{"formula": "cubic cadmium monosulfide", "sg": "F-43m, No. 216", "case": "(001) in-plane biaxial strain of -2.4%", "xc": "revTPSS", "calculated smallest direct gap [eV]": 1.159, "lab value": "unstrained CdS (sphalerite, F-43m): band gap = 2.42 eV (298 K)"}
{"formula": "3C-SiC", "sg": "F-43m", "case": "at 10 GPa", "xc": "PBE0@PBE", "calculated smallest direct gap [eV]": 6.477, "lab value": "SiC (3C, F-43m) at ambient pressure: smallest direct gap = 6.0 eV (298 K)"}